DFT results

Si dangling bond (backed by two O and one Si) with added NH2 near the interface of SiO2 on Si(001) (model 2), depth in a-SiO₂ = 0.9 Å, relative to interface 1 by HSE (remark: one site in one model; the defect moves or rebonds away from this site; the site was built around H, so may be tight; a lower structure may be missing; its depth differs with its charge; not checked against measurements) -> reaction energy for passivation exchanging atoms with gas-phase N₂ and H₂, Fermi level at mid-gap of Si, exothermic negative -1.65 eV, ΔE_pass (from NH₃, 1/2 H₂ released, EF at Si midgap, negative if exothermic) -0.54 eV